DFT results

With r²SCAN, we obtain for a (110)-oriented surface of Hf5ZnSnSb2 (space group Cmcm, no. 63) an electron work function of 4.29 eV.
With r²SCAN, we obtain for CaIn7 (space group Fm-3m, no. 225) a formation energy per atom of -0.19 eV/atom.
Calculations on HfCuSiAs (space group P4/nmm, no. 129) with isotropic Eliashberg theory in r²SCAN yield a T_c (iso. Eliashberg, r2SCAN) of 0.0 K.
With r²SCAN, we obtain for KSbO3 (space group R-3) an electronic part of the relative permittivity at the r²SCAN level of 3.02.
Calculations on Mn3CoSi4 (space group R3) with r²SCAN yield a shear modulus of 106 GPa and an E of 268 GPa.
With rev-vdW-DF2, we obtain for PdPtTe3 (space group R-3m, no. 166) a theoretical bandgap energy of 0.00 eV.
With r²SCAN, we obtain for Ca2AuIn8 (space group P4/mmm, no. 123) a density of 7.17 g/cm^3, an energy relative to the most stable decomposition products of 35 meV per atom, an atomisation energy per atom of 2.81 eV/atom and a density of states at the Fermi level of 0.41 per eV per atom.
Calculations on AgMg2GaS4 (space group I-42m, no. 121) with G0W0@r²SCAN, with spin-orbit coupling where it matters, averaged at 300 K, over all directions yield an average effective mass of holes in one-shot GW of 2.528 m₀.
Calculations on LiLa4AlO8 (space group Cmmm) with HSE06 yield a HSE06 maximum zone-center phonon frequency without the non-analytical term correction of 714 1/cm.
With r²SCAN, we obtain for Mn4Ta2O9 (space group P-3c1, no. 165) a total magnetic moment per atom of 0.00 μ_B/atom.
Calculations on the (001) surface of TaMoC (space group C2/m) with r²SCAN yield a γ_surf of 2.37 J/m^2.
With PBEsol, harmonic, we obtain for Ti3PtN (space group R-3c) a lowest zone-centre optic phonon wavenumber calculated with PBEsol (negative when imaginary) of -24 1/cm, a PBEsol wavenumber of the highest mode at q = 0 with no LO-TO correction of 645 1/cm, a minimum phonon wavenumber over wave vectors that double the unit cell (DFT-PBEsol, negative when imaginary) of 64 1/cm, a largest imaginary phonon frequency from PBEsol (shown as negative, 0 if none) of -24 1/cm and an upper edge of the PBEsol phonon spectrum of 645 1/cm.